Q: What does HISS give for the N-N pair (N_O–N_O) in monoclinic HfO₂ (#14) (on the O site with 3 Hf neighbours at a mean 2.08 Å and the O site with 3 Hf neighbours at a mean 2.08 Å, net spin 2 μB at charge +2 and 1 μB at charge +1) (remark: the spin is unsure; such values missed their lab check)?
A: The E(q = +2, Req of q = +1) − E(q = +2, Req of q = +2) is 1.40 eV, the Huang–Rhys factor in charge state +2, starting from the geometry of charge state +1 is 34, the effective phonon energy at charge +2, +2/+1 configuration coordinate is 37 meV, the E(q = +1, Req of q = +2) − E(q = +1, Req of q = +1) is 1.34 eV, the Huang–Rhys factor in charge state +1, starting from the geometry of charge state +2 is 33 and the effective phonon energy at charge +1, +2/+1 configuration coordinate is 36 meV.

Task: estimate the DFT-r2SCAN result for the Ge-F pair (Ge_Si–Fᵢ) in diamond cubic Si (net spin 1 μB at charge 0 and 0 μB at charge -1, in a metastable form at charge -1) (remark: one charge is never the lowest (negative U); it has rearranged away from the named sites; the pair isn't bound at some charges; one charge would lose its carrier to a band; such values missed their lab check).
Answer: E(q = 0, Req of q = -1) − E(q = 0, Req of q = 0) 0.13 eV, Huang–Rhys factor in charge state 0, starting from the geometry of charge state -1 11, effective phonon energy at charge 0, 0/-1 configuration coordinate 11 meV, effective phonon energy at charge -1, 0/-1 configuration coordinate 12 meV and PL FWHM (0 K, hole capture, initial charge -1) 0.11 eV

Q: What does DFT-r2SCAN give for Nb on Al's site in alpha-Al2O3 (R-3c) (net spin 2 μB at charge 0 and 3 μB at charge -1) (remark: such values missed their lab check)?
A: The E(q = 0, Req of q = -1) − E(q = 0, Req of q = 0) is 1.10 eV, the Huang–Rhys factor in charge state 0, starting from the geometry of charge state -1 is 13, the effective phonon energy at charge 0, 0/-1 configuration coordinate is 74 meV, the E(q = -1, Req of q = 0) − E(q = -1, Req of q = -1) is 1.07 eV, the Huang–Rhys factor in charge state -1, starting from the geometry of charge state 0 is 13 and the effective phonon energy at charge -1, 0/-1 configuration coordinate is 71 meV.